DFT results

Crystal; Space group; System; Theory; Remark; Ec at r0 = b, S/Zn core average [eV/Å]
ZnS; F-43m; Lomer edge dislocation, Burgers vector 1/2⟨110⟩, line along ⟨110⟩, glide plane (001), lowest core structure found, dipole array with cores 19 Å apart; DFT (r2SCAN); "not checked against measurements; depends a little on where the elastic correction puts the line; the crystal between the cell's cores is strongly sheared"; 0.533